compound & space group & system & functional & remark & elongation along the sheet normal [angstrom] \\
\hline
Al & Fm-3m & cleavage through a sheet of interstitial C in the (111) plane, 3.63 C per nm² or 1 per 4 primitive cells of the plane, neutral cell, cut between atomic planes 2.30 Å apart, with C in the crystal before cleaving & r²SCAN & estimated from the stress that remains & 0.19 \\